rigid-ion Morse (force field) run on Mg2ZnO3 (space group I4/mmm), +1.5% biaxial strain in the (001) plane finished: energy relative to the unstrained cell = 4.042 meV/atom, mean in-plane stress, positive in tension = 4.429 GPa
DFT-PBE run on tetragonal Cu2ZnHfS4 (space group #82), +1% strain applied along the [110] axis finished: calculated smallest direct gap = 1.612 eV